Simulation summary

A Zn atom (bonded to 4 O; 3.61 Å from the defect) at an O vacancy holding one H (charge -1; as H on metal; the missing O was bonded to 2 Ga and 1 Zn; nearest metals Ga at 2.0 Å, Ga at 2.2 Å, In at 2.6 Å, Zn at 2.6 Å and Ga at 3.3 Å) in amorphous InGaZnO₄ with a low mass density of 5.24 g cm⁻³ was studied in r2SCAN (remark: not checked against measurements; a learned potential made the glass; it may ionize in a larger cell; metals trap two of the electrons, and in HSE06 such forms are almost never as stable as charge +1; without the cell's charged background, about 0.2 eV higher per unit of positive charge; with the core hole its sign may differ), where its ΔEB(Zn 1s, initial state) with respect to the pristine-film Zn average equals 0.20 eV and its initial-state ΔBE(Zn 1s) vs. the same atom without the defect equals 0.11 eV.